In experiments on WO2 (P21/c), the work function is 4.95 eV. GGA-PBEsol predicts that the (100) surface of rutile WO2 (P42/mnm) (7.5 Å film) has a work function φ of 5.89 eV. DFT-LDA gives a neutral O vacancy (site 1 of 3) in ordered Sn0.75Ge0.25O2 (C2/m, No. 12) (supercell size: 36 atoms, reference: pure elements) (remark: doubtful: it includes the strain energy of another functional's geometry) a formation enthalpy of 4.37 eV. GGA-PBEsol predicts that the Ge2LaNi2(1 0 0) surface (I4/mmm, No. 139) (4.2 Å thin film) has a DOS within ~0.2 eV of EF of 0.852 states/eV per atom. GGA-PBE predicts that TiRu2Cu (P4/mmm) has a calculated energy gap of 0.00 eV. HSE06@PBE gives the O4WZn(0 0 1) surface (P2/c, No. 13) (10.0 Å thin film) an E_vac − E_CBM of 3.95 eV. In experiments on LiO (P63/mmc), the formation enthalpy is -151.2 kcal/mol for Li2O2, or -1.639 eV/atom (298 K). DFT-LDA gives Föppl-structure LiO (remark: doubtful: it includes the strain energy of another functional's geometry) a ΔHf of -1.63 eV/atom. LDA (VWN) predicts that AsBrV (P3m1, No. 156) has a DOS within ~0.2 eV of EF of 1.058 states/eV per atom, an average electron speed at the Fermi level of 2.217 10⁵ m/s and a largest local magnetic moment (spin contribution) of 0.001 Bohr magnetons. GGA-PBE predicts that a neutral N vacancy (site 1 of 2) in beta-N4Si3 (supercell of 28 atoms) (remark: doubtful) has a M_tot per cell of 0.499 Bohr magnetons and a largest local magnetic moment (spin contribution) of 0.074 Bohr magnetons.